[ωB97X-D3(BJ)] reaction of Zn(C2H5)(NH2) with NH3 to form Zn(NH2)2 and C2H6 in the gas phase: Zn–N internuclear separation for the new bond in the first-listed product = 1.81 Å, Mayer bond index for the Zn-N bond formed in the first product = 1.06, Hirshfeld charge of Zn in the first product = 0.53 e, length of the newly formed H–C bond in the second product = 1.10 Å, Mayer bond index for the H-C bond formed in the second product = 0.98
[ωB97X-D3(BJ)] transition state of the gas-phase ligand exchange SiH(N(CH3)2)3 + Zn(C2H5)2 → SiH(CH2CH3)(N(CH3)2)2 + Zn(N(CH3)2)(C2H5), via the spin-singlet route: r_Zn–N (forming bond) = 2.15 Å, BO_Mayer(Zn–N) of the forming bond = 0.33